DFT results

## CuZn2AlTe4 in I-42m, Pb-on-Al substitution (PbAl), 1-in-5 replacement
HSE06 results
unit-cell parameter a: 6.141 Å
unit cell dimension c: 12.27 Å
average distance from the dopant site to its 4 nearest neighbors: 2.966 Å
per-atom volume change ΔV/V0: 2.079 %